r²SCAN+rVV10 gives InMe3 adsorbed on α-cristobalite SiO2(101) with 4.9 OCH3 per nm² (coverage 0.61 per nm², reacted: split into InC2H6 (on O) and C2H6 (with CH3 from the surface, unbound), 1 In-C bond opened) (remark: not checked against measurements; other products may be lower) a reactive adsorption energy from the gas (negative if exothermic) of -2.39 eV.
r²SCAN molecular dynamics predicts that the recoil ejection of Br from the surface of initially bare amorphous HfO2, then with 0.8 HBr per nm² added (outermost Br atom with 1 Br-Hf bond to the surface, 5.534 eV recoil along the outward surface normal, 1.19 nm² cell, 0 K, single trajectory) (remark: the fragment may still share charge with the slab where its flight was stopped; a learned potential made the glass) has a greatest force pulling the Br back of 1.92 eV/Å, a rise of the Br at the greatest force of 0.68 Å, an angle of its flight from the normal (as the Br comes clear) of 8 degrees, a kinetic energy of its lateral motion (as the Br comes clear) of 0.04 eV, a kinetic energy of the slab (as the Br comes clear) of 0.15 eV and a largest displacement in the slab (as the Br comes clear) of 0.57 Å.